r2SCAN+rVV10 predicts that RhPb2 in I4/mcm has a D_calc of 13.15 g cm⁻³, an energy relative to competing phases of -3 meV per atom, an E_coh of 4.13 eV per atom and a D(E_F) of 0.48 per eV per atom.